DFT results

the Si-Si cleavage step in aqueous HF2⁻ etching of the silicon beneath the native oxide (modeled with the Si(OSiH3)(SiH3)2-SiH3 cluster) (3 additional explicit water molecules, 1 M etchant, direct pathway without adduct formation) was studied in ωB97M-V/C-PCM//B3LYP-D4 (remark: this method missed its lab check; in ωB97M-V/SMD it lies below a neighboring minimum, so is no barrier from that side), where its free energy of the second transition state (2 hydrogen transfers) with respect to the isolated reactants at 25 °C equals 74.9 kJ/mol.
Within r2SCAN+rVV10, an N atom (bonded to 2 C and Hf; N-C 1.45 Å, N-Hf 2.14 Å) of intact adsorbed Hf(NMe2)4 on Ru(0001) with 1 ML of H in fcc sites (adsorbed at a surface density of 0.99 × 10¹⁴ per cm²) (remark: partly dissociated, with a bond stretched by over 18%; a bond of the surface opens) is found to have a height relative to the topmost heavy atom of the surface before adsorption of 3.0 Å.
Within DD-RSH-CAM, a Zn dopant on an Al site (ZnAl) in InAl7N8 (Cm) (atomically ordered alloy, substitution at the 4b Wyckoff site, 4 neighbouring N atoms, average site–N distance 1.90 Å) (remark: a lower state may be missing; this method missed its lab check) is found to have a (+1/0) CTL above the VBM of 0.45 eV, a (+1/0) CTL below the CBM of 4.77 eV, a (0/-1) CTL above the VBM of 1.40 eV and a (0/-1) CTL below the CBM of 3.83 eV.
A neutral Sc atom on Al's site in unpassivated clean AlN(10-10) surface (1.23 nm² surface cell) was studied in r2SCAN+rVV10 (remark: this method missed its lab check), where its segregation energy from the sixth atomic layer to the top atomic layer, negative if favourable equals -1.13 eV, its E_seg (layer 6 → layer 2), negative if favorable equals -0.14 eV, its segregation energy from the sixth atomic layer to the third atomic layer, negative if favourable equals -0.19 eV and its E(layer 4) − E(layer 6) equals -0.01 eV.
Within HSE06, a Ge dangling bond (backed by three Ge) with added F near the interface of nitrided GeO2 on Ge(001) (0.9 Å into the Ge from interface 1) (remark: one site in one model; shallow levels aren't counted; a lower structure may be missing) is found to have a stable charge state throughout the Ge band gap of 0.00 e.
Within RPBE//rev-vdW-DF2, the reaction NH3* + Br* → NH2* + HBr* on N-terminated ε-TaN(10-11) (remark: not checked against measurements) is found to have a ΔE of reaction with adsorbates at infinite separation of 1.61 eV.
Within ωB97M-V//PBE0-D3(BJ), the gas-phase reaction Mo(NtBu)2(NMe2)2 + HF → Mo(NtBu)2F(NMe2) + HNMe2 (remark: not checked against measurements) is found to have an enthalpy of reaction at 298 K of -62.2 kJ/mol, a ΔrG (298 K, 1 bar) of -71 kJ/mol, a ΔrG (500 K, 1 bar) of -79 kJ/mol and a ΔrG (700 K, 1 bar) of -87 kJ/mol.
The ligand transfer F* + Hhfac → hfac* + HF, which hands hfac to a top Y atom (originally bonded to 8 F) on (010) facet of YF3 (1.66 nm² surface cell) was studied in ωB97M-V//r2SCAN+rVV10 (remark: not checked against measurements), where its adsorption energy of the reactant in the initial state, negative when bound equals -1.28 eV, its reaction energy with products still adsorbed, relative to the separated reactants equals -0.62 eV and its reaction energy from the separated reactants to the separated products, in the surface's lowest form found equals -0.35 eV.
gaseous Rh(MeCp)(C2H4)2 (name: bis(ethylene)(methylcyclopentadienyl)rhodium) was studied in ωB97M-V//ωB97X-D3(BJ) (remark: not checked against measurements), where its IP_vert equals 7.28 eV and its IE_ad equals 6.66 eV.
Within LAK on r2SCAN geometries, an O atom (bonded to 1 In and 2 Zn at 1.93 to 2.17 Å) in a-InGaZnO4 cooled at a rate of 270 × 10¹² K/s (non-defective cell, melt-quench realization 4) (remark: such values missed their lab check; a learned potential made the glass) is found to have a ¹⁷O C_Q of -3.15 MHz.
Cl bound to the Ti vacancy in TiAl3 (I4/mmm) (Cl with 3 Ti and 9 Al neighbors, one Al leaving its site to form the antisite Al_Ti, incl. vacancy formation, μ_Cl from Cl2(g), μ_Ti from pure Ti) was studied in r2SCAN+rVV10 on rescaled r2SCAN geometries (remark: not checked against measurements), where its energy of solution ΔE_sol (ZPE not included) equals 2.94 eV and its impurity solution energy after r2SCAN zero-point correction equals 2.96 eV.
Within ωB97X-D3(BJ), the transition state of the gas-phase abstraction Ru(CH3)Cp(CO)2 + H → Ru(CH2)Cp(CO)2 + H2 (doublet pathway) is found to have an abs(ν_imag) of 1386 cm-1, a total Hirshfeld charge of the reactant 1 fragment of 0.06 e and an α minus β electron population on the first reactant's atoms of 0.60.
A surface Si atom (bonded to 3 Co and 3 Si, and to Cl of the adsorbate; 0.1 Å below the adsorbate-free surface's top heavy atom) beside reacted AlMe2Cl (split into CH3AlCl (on Co and Si) and CH3 (on Si)) on clean CoSi2(111) with the surface stacking sequence Si/Co/Si (adsorbed at a surface density of 0.91 × 10¹⁴ per cm²) was studied in r2SCAN ΔSCF on r2SCAN+rVV10 geometries (remark: its lab check passed, but had no case like this; other products may be lower), where its Fermi-referenced Si 2p3/2 XPS binding energy calibrated to a single measured peak equals 99.49 eV, its Si 2p3/2 chemical shift referenced to the substrate's own Si 2p3/2 line equals 0.10 eV, its initial-state part of BE(Si 2p3/2) − BE(substrate Si 2p3/2) equals 0.25 eV and its ΔBE_final(Si 2p3/2) vs. substrate peak equals -0.15 eV.
Within scalar-relativistic r2SCAN, the krypton–tantalum neutral-atom pair in isolation (unrestricted formalism, lowest electronic state obtained) is found to have a Nα − Nβ at R = 0.8 Å of 1, a Nα − Nβ at R = 0.9 Å of 1, a Nα − Nβ at R = 1 Å of 1, a Nα − Nβ at R = 1.1 Å of 1, a Nα − Nβ at R = 1.2 Å of 1 and a Nα − Nβ at R = 1.3 Å of 1.
The reaction Ga* + F* + Sn(acac)2(g) → Ga(acac)* + SnF(acac)(g) at a top Ga atom (originally bonded to 3 N and 3 F) on GaN(0001), with three F for every four top Ga atoms (1.40 nm² surface cell) was studied in r2SCAN+rVV10 (remark: not checked against measurements; the polar slab has an unscreened field), where its ligand-uptake reaction energy equals -1.87 eV.
Within B2GP-PLYP-D3(BJ)//ωB97X-D3(BJ), gaseous CCl2Br (name: bromodichloromethyl radical) (remark: not checked against measurements) is found to have an IP_vert of 8.32 eV, an electron affinity at the fixed neutral geometry of 0.80 eV, an adiabatic electron affinity of 2.05 eV and a vertical detachment energy (VDE) of the anion of 3.13 eV.
the reaction OsOCl4⁺(g) → OsOCl3⁺(g) + Cl(g) was studied in ωB97M-V//ωB97X-D3(BJ) (remark: not checked against measurements; far from the other functionals), where its dissociation energy at 0 K equals 1.18 eV.
Within r2SCAN-D4//ωB97X-D3(BJ), the reaction AlCl2(NC4H8)(g) + e⁻ → AlCl2(g) + NC4H8⁻(g) (ligand: pyrrolidino) (remark: not checked against measurements) is found to have a thermochemical threshold at 0 K of 3.18 eV.
the gas-phase reaction MoOF4 + Si(NH2)3 → MoOF3 + SiF(NH2)3 (second reactant: a molecular model of a K centre, which is a threefold Si with an unpaired electron; surface modeled: silicon nitride) was studied in ωB97M-V//ωB97X-D3(BJ) (remark: not checked against measurements; the pair has a much lower bound form, so the molecule may stay on the site instead), where its ΔH_rxn at 298 K equals -276.6 kJ/mol, its Gibbs free energy change for the reaction at 100 °C and 1 bar equals -285.3 kJ/mol, its Gibbs free energy change for the reaction at 200 °C and 1 bar equals -287.4 kJ/mol, its Gibbs free energy change for the reaction at 300 °C and 1 bar equals -289.4 kJ/mol and its Gibbs free energy change for the reaction at 400 °C and 1 bar equals -291.3 kJ/mol.
Within RPBE ΔSCF on r2SCAN+rVV10 geometries, a C atom (bonded to H, 2 C and Hf; one of 5 alike) of intact adsorbed HfCp(NMe2)3 on pristine W(110) (adsorbed at a surface density of 0.88 × 10¹⁴ per cm²) (remark: not checked against measurements; the hole is probably overscreened in this small cell; a charge-transfer final state, so the main line may lie higher) is found to have a core-level C 1s binding-energy shift (relative to C bonded to H, 2 C and Hf in gaseous HfCp(NMe2)3, after adding the adsorbate-free surface's work function) of -0.03 eV.
An inhibitor layer of imidazole (bound by imidazole + OH* → C3H3N2* + H2O) on amorphous HfO2 with 6.7 OH per nm² (1.19 nm² cell) was studied in r2SCAN+rVV10 (remark: this method missed its lab check on layers' densities and losses; one patch of a glass that a learned potential made; the full layer is unfavourable at 200 °C and 100 Pa), where its ΔE_rxn per added molecule, 2.5 → 3.3 nm⁻² equals 0.49 eV and its ΔE_rxn per added molecule, 3.3 → 4.2 nm⁻² equals 0.84 eV.
Within r2SCAN+rVV10, Ti-alloyed polar Pca2₁ Hf0.5Zr0.5O2 with Ti on 6.25% of cation sites (single-domain (111) epitaxial film at +2% in-plane biaxial strain, single Hf15Zr15Ti2O64 SQS, 1 ∥ long axis, 3 ∥ polarization defined relative to the fluorite phase) (remark: not checked against measurements) is found to have an elastic modulus C11 of 244 GPa, an elastic modulus C22 of 366 GPa, an elastic modulus C33 of 367 GPa, an elastic modulus C23 of 107 GPa, an elastic modulus C13 of 54 GPa and an elastic modulus C12 of 79 GPa.
Within PBE0-D3(BJ), the gas-phase reaction SnH3(nPr) → SnH4 + propene (remark: not checked against measurements) is found to have a ΔH‡ (298 K), one step of 320.2 kJ/mol and a single-step entropy of activation, ΔS‡, at 298 K and 1 bar of -1 J/(mol K).
SOCl2 adsorbed on bare monoclinic ZrO2(-111) (coverage 0.75 per nm², intact) was studied in RPBE-D3//r2SCAN+rVV10 (remark: not checked against measurements; at best metastable, as a reacted form is lower in r2SCAN+rVV10), where its adsorbate binding energy Eb (more negative = stronger binding) equals -0.63 eV.
Within r2SCAN+rVV10, w-GaN:B with B at 25% of cation sites (zero pressure, one Ga36B12N48 SQS) is found to have an average QTAIM atomic charge of Ga of 1.66 e, an average QTAIM atomic charge of B of 2.21 e and an average QTAIM atomic charge of N of -1.80 e.
An O atom (bonded to 4 Zn; to 3 Zn without the defect; 3.64 Å from the defect) at an O vacancy (charge 0; the missing O was bonded to 4 Zn; nearest metals Zn at 1.4 Å, Zn at 1.9 Å, Zn at 1.9 Å, Ga at 3.3 Å and Zn at 3.5 Å) in Ga-Zn-O in the amorphous phase (Ga:Zn at. ratio 1:5) was studied in HSE06 on r2SCAN geometries (remark: such values missed their lab check; a learned potential made the glass), where its ¹⁷O C_Q equals 3.67 MHz.
the gas-phase EI fragmentation (SiCl3)2O + e⁻ → [SiCl3OSiCl2]⁺ (rearrangement ion) + Cl + 2e⁻ (parent molecule: hexachlorodisiloxane) was studied in r2SCAN-D4//ωB97X-D3(BJ) (remark: not checked against measurements), where its thermochemical threshold at 0 K equals 11.92 eV.
Within r2SCAN+rVV10, a free-standing (001) film of 6 cation layers cut from polar orthorhombic (Pca21) Hf0.5Zr0.5O2 (polar axis c, Hf and Zr in alternate planes, with 2 H2O taken up on each face per 26 Å² cell, faces named by its polarization as cut) (remark: not checked against measurements) is found to have a relative energy of the parent bulk polymorph, referenced to bulk monoclinic P21/c of 39.3 meV per cation.
the gas-phase dissociation ZnF(acac)⁻ → Zn(acac) + F⁻ (acac: acetylacetonato) was studied in ωB97M-V//ωB97X-D3(BJ) (remark: not checked against measurements), where its dissociation energy at 0 K equals 2.49 eV.
Within r2SCAN+rVV10, NH2 adsorbed on bare α-quartz SiO2(0001), closed by siloxane bridges (coverage 0.70 per nm², intact) (remark: not checked against measurements) is found to have an adsorbate binding energy Eb (more negative = stronger binding) of -0.17 eV.
Within TASK, an O vacancy with Mg in place of Hf beside it near the interface of amorphous HfO2 on amorphous In2O3 (distance from interface 1 into the amorphous HfO2: 0.0 Å) (remark: one site in one model; the same calculation in HSE06 missed its lab check) is found to have a trap energy ET − EV for the +2/0 transition, with respect to the a-In2O3 valence band of 0.34 eV.
Within r2SCAN on HSE06 geometries, a Fe dopant on a Si site (FeSi) in 4H-SiC (4H polytype, charge -2, spin 2, on the hexagonal site of Si, about Cs symmetry, nucleus: C with 3 Si at 1.81 to 1.82 Å and 1 Fe at 2.05 Å, 2.05 Å from the atom with the most spin) (remark: sensitive to the k-mesh; in a test radical the isotropic part was over 25% off the all-electron value) is found to have an A_iso(¹³C) of 0.87 MHz and a ¹³C anisotropic hyperfine parameter b (A∥ = a + 2b) of 1.68 MHz.